First-principles data

At the r2SCAN level, LaAu3Ga4 [P4/mmm] shows a La 5d electron count per atom (filled states) of 2.1, an occupied La 5d band centre relative to E_F of -2.57 eV, a La 4f electron count per atom (filled states) of 0.2, an occupied La 4f band centre relative to E_F of -1.73 eV, an Au 5d electron count per atom (filled states) of 9.5 and an occupied Au 5d band centre relative to E_F of -5.41 eV.
At the r2SCAN level, monoclinic β-MoO3 shows a m*_h,b of 2.4 m_0, a hole effective mass along a of 2.4 m_0 and a hole effective mass perpendicular to the ab plane of 3.7 m_0.
At the r2SCAN level, Sc3Co8Al [R3m, No. 160] shows a plasma energy ħω_p of 3.02 eV, an rms Fermi velocity ⟨v_F²⟩^(1/2) of 2.09 ×10⁵ m/s, a figure of merit ρ_0λ of 13.8 ×10⁻¹⁶ Ω m², a plasma frequency along the direction where it is lowest of 2.96 eV, a maximum plasma frequency of 3.14 eV and a ρλ along the most favorable axis of 13.5 ×10⁻¹⁶ Ω m².
At the r2SCAN level, BaAg10Zn2 [Fmmm, No. 69] shows an avg. Bader charge (Ba) of 1.29 e, an avg. Bader charge (Ag) of -0.17 e and an avg. Bader charge (Zn) of 0.18 e.